Computed values

| crystal | space group | case | method | remark | result | experimental value |
|---|---|---|---|---|---|---|
| InAlY2O6 | P21/c, No. 14 | - | r2SCAN meta-GGA | - | average volume per atom 11.5 A^3/atom | - |
| Pb4SSe2Te | P4/mmm, No. 123 | - | DFT-LDA | - | average volume per atom 27.7 A^3/atom | - |
| TiNbAl2 | Pmn21 | - | r2SCAN meta-GGA | - | electronic DOS in a window of about ±0.4 eV centered on the Fermi energy 0.604 states/eV per atom; highest Γ-point phonon frequency of the simulation cell 368.3 cm^-1; alloy formation enthalpy from the Pnma parent compounds TiAl and NbAl -8.284 meV/atom | - |
| Ca3GeS4 | Pmm2, No. 25 | - | DFT-LDA | - | hole effective mass (harmonic mean over directions) 0.526 m_0; Hill-averaged shear modulus G_H 40.39 GPa; aggregate Young's modulus Y (VRH) 100.3 GPa; ν_H 0.241; longitudinal sound speed in the polycrystalline material 6.160 km/s | - |
| Y4Hf3ZrPb4 | C2/m | - | DFT (PBEsol) | - | B_0 76 GPa | - |
| SiGe | I212121 | - | mBEEF | - | calculated lowest direct band-gap energy E_dir 1.162 eV | - |
| CdCa2O3 | Immm, No. 71 | - | HSE06 hybrid DFT | - | calculated band gap E_g 2.15 eV | - |
| GaZn2AuSr | Imm2, No. 44 | - | r2SCAN+SOC | - | electronic DOS in a window of about ±0.2 eV centered on the Fermi energy 0.451 states/eV per atom | - |
| SnHgAg2S2Se2 | Fmm2, No. 42 | under biaxial strain of +1.2% in the (001) plane | PBEsol0 | - | calculated band gap E_g 1.09 eV | - |
| V5NbHf2S12 | P1, No. 1 | - | HSE06 hybrid DFT | - | average volume per atom 19.8 A^3/atom | - |
| TiSi3C4 | P3m1, No. 156 | ε_[1-100] = +2.4%, uniaxial | r2SCAN meta-GGA | - | average volume per atom 11.2 A^3/atom | - |
| ZrScO | P4/nmm, No. 129 | - | DFT (PBEsol) | - | B_0 137 GPa | - |
| Sr2AuGe | Amm2 | - | DFT (PBEsol) | - | average volume per atom 28.7 A^3/atom | - |
| NiCu2SiO4 | P2/m, No. 10 | ε = +1.6% along [001], all other strain components zero | MACE-MPA-0 (machine-learned potential) | - | ΔE vs. the undeformed cell 3.373 meV/atom; longitudinal stress in uniaxial tension (+) or compression (−) 6.322 GPa | - |
| Al9CuMo2 | P312, No. 149 | - | DFT (PBEsol) | doubtful | ab-plane electron-phonon resistivity at room temperature 209.0 micro-ohm cm; phonon-limited resistivity along the c axis at room temperature 181.8 micro-ohm cm; electron-phonon coupling parameter 2.121; average distance an electron travels between collisions at room temperature 2.587 nm | - |
| ZrAu2Cl6 | P-3m1, No. 164 | - | DFT-LDA | doubtful: it includes the strain energy of another functional's geometry | ΔE_f -0.98 eV/atom | - |
| Ca2Cd2AsS2Cl | Imm2 | - | r2SCANh | - | calculated lowest direct band-gap energy E_dir 1.405 eV | - |
| CaSr | R-3m, No. 166 | - | r2SCAN meta-GGA | - | electronic DOS in a window of about ±0.2 eV centered on the Fermi energy 1.269 states/eV per atom; average Fermi velocity 3.734 10⁵ m/s; ħω_p (directional average) 3.922 eV; bare in-plane plasma frequency ω_p,ab 3.959 eV; intraband plasma frequency ω_p (E ∥ c) 3.848 eV; ρ × λ (directional average) 13.84 10⁻¹⁶ Ω m² | - |
| CaSr5O6 | C2/m, No. 12 | - | DFT (PBEsol) | doubtful: two programs disagree under PBEsol | average κ_L at room temperature 5.843 W/m·K; orientation-averaged phonon thermal conductivity at room temperature for isotopically pure material 5.854 W/m·K | - |
| cobalt monoboride (CoB) | Pnma, No. 62 | (010) biaxial strain, ε_∥ = +3%, ε_⊥ = 0 | BLYP | - | electronic DOS in a window of about ±0.2 eV centered on the Fermi energy 0.458 states/eV per atom; ΔE vs. the undeformed cell 24.39 meV/atom; mean in-plane normal stress in the tension-positive convention 15.10 GPa | - |
| ScLuCsF7 | Amm2, No. 38 | - | DFT (PBEsol) | - | B_0 75 GPa | - |
| TiNa2K2Te4 | C222, No. 21 | - | DFT (PBEsol) | without LO-TO splitting | highest phonon wavenumber at q = 0 (without LO–TO splitting) 285 cm^-1 | - |
| silicon mononitride (SiN) | Pnnm, No. 58 | - | PET-OMAD-S (machine-learned potential) | - | average volume per atom 12.5 A^3/atom | - |
| CaCdGe | P4/nmm | on the lattice of CaMgGe | HSE06 hybrid DFT | without LO-TO splitting | highest phonon wavenumber at q = 0 (without LO–TO splitting) 190 cm^-1 | - |
| InSc2N3 | P-3m1, No. 164 | ε_[0001] = -0.5%, uniaxial | PET-OMat-S (machine-learned potential) | - | ΔE vs. the undeformed cell 0.303 meV/atom; longitudinal stress in uniaxial tension (+) or compression (−) -1.576 GPa | - |
| NiSc2As | Amm2, No. 38 | - | r2SCAN+rVV10 | - | ΔE_f -1.02 eV/atom | - |
| Sn2AgTe3 | Immm, No. 71 | ε_[010] = +2%, uniaxial | rMS-RPBEl | - | electronic DOS in a window of about ±0.2 eV centered on the Fermi energy 0.385 states/eV per atom; ΔE vs. the undeformed cell 2.605 meV/atom; longitudinal stress in uniaxial tension (+) or compression (−) 1.619 GPa | - |
| InAl3AsBi3 | Amm2, No. 38 | fixed InAl3AsSb3 cell | CAM-B3LYP | - | calculated lowest direct band-gap energy E_dir 2.660 eV | - |
| IrTi | Pmma, No. 51 | - | HSE06 hybrid DFT | - | calculated band gap E_g 0.00 eV | IrTi (phase not stated): band gap = 0 eV (a metal, no gap) |
| GaZn2Y | Amm2, No. 38 | - | r2SCAN+SOC | - | ΔE_f -0.50 eV/atom | - |
| NbTaSi2C4 | P3m1 | -2.4% uniaxial strain along [11-20] | r2SCAN+SOC | - | electronic DOS in a window of about ±0.2 eV centered on the Fermi energy 0.360 states/eV per atom; ΔE vs. the undeformed cell 7.988 meV/atom; longitudinal stress in uniaxial tension (+) or compression (−) -8.769 GPa | - |
| SrZrPt2 | P4/mmm | - | vdW-DF2 | - | ΔE_f -1.09 eV/atom | - |